According to DFT (r2SCAN), Hf2Mn [Fd-3m] (no spin) has a volume of 18 Å³/atom.
According to DFT (r2SCAN), Ti$_8$O$_2$N$_3$ [#12] has a density of 5.10 g/cm³, an energy above competing phases of 73 meV/atom, a cohesive energy of 6.22 eV/atom and a states at Fermi level of 0.57 per eV per atom.
At the DFT (r2SCAN) level, Hf$_4$Zr$_6$Ga$_3$Sb$_3$ [#189] shows a bulk modulus of 121 GPa.
According to an optimally tuned hybrid with spin-orbit coupling, TlSbSeS [P-1] has a calculated band gap of 1.2 eV.
At the r2SCAN+rVV10 level, the (11-2) surface of RbLiSnO2 [C2/m] (remark: a learned potential puts a cut that couldn't be used 0.09 J/m² lower) shows a semilocal ionisation energy of 3.12 eV and a semilocal electron affinity of 1.26 eV.
According to r2SCAN+rVV10, neutral V$_{Se}$ in Cd$_2$GeSe$_4$ [#82] has a change of the net moment by a vacancy of 0.00 μB.
According to r2SCAN+rVV10, BaYAgSe$_3$ [#63] has an energy of formation of -1.8 eV/atom.
At the DFT (r2SCAN) level, ScSi$_2$ [#141] shows a shear modulus of 22 GPa and a Young's modulus of 62 GPa.
According to DFT (r2SCAN), CaSc4Rh5 [P4/mmm] has a net moment of 0.0 μB/atom.
According to a hydrogen-like model (on r2SCAN's band mass), In on Cd's site in olivine-type Cd2GeO4 [Pnma] (remark: a hydrogen-like estimate) has a dopant donor level below the conduction-band bottom, by HSE06 of 0.04 eV and a defect's deepest level by HSE06, from the nearer band edge of 0.04 eV.
According to DFT (r2SCAN), Ti9O2N4 [P-3c1] has an energy of formation of -1.9 eV/atom.
At the DFT (r2SCAN) level, the (10-14) surface of Ba6Ga5N [R-3c] shows an adsorption energy of whole NH3 in r2SCAN of -0.66 eV.
At the r2SCAN+rVV10 level, Bi$_2$Sn$_2$S$_5$ [#164] shows a density of 5.94 g/cm³, an energy above competing phases of 58 meV/atom and a cohesive energy of 3.47 eV/atom.
According to r2SCAN+rVV10, neutral V$_{Te}$ in KAgTe [#129] has a change of the net moment by a vacancy of 0.00 μB.
At the DFT (r2SCAN) level, the (001) surface of Ni$_4$Ge$_3$Si [#11] (remark: on (001), nearest to Ge and Ni) shows a barrier to splitting adsorbed H2O in r2SCAN of 1.07 eV, a barrier to splitting gaseous H2O in r2SCAN of 0.55 eV, an energy of H2O's fragments side by side in r2SCAN of -0.58 eV and a transition-state energy for splitting H2O in r2SCAN of 0.554 eV.
At the DFT (r2SCAN) level, Hf$_2$TaN$_3$ [#15] (no spin) shows a density of 14.23 g/cm³, a cohesive energy of 7.43 eV/atom and a states at Fermi level of 0.284 per eV per atom.